According to r2SCANh, orthorhombic Sn3SSeTe (space group #44) has a calculated band gap E_g of 0.00 eV.
At the mBEEF level, orthorhombic GaPt2Sc (space group #63) shows a calculated band gap E_g of 0.00 eV.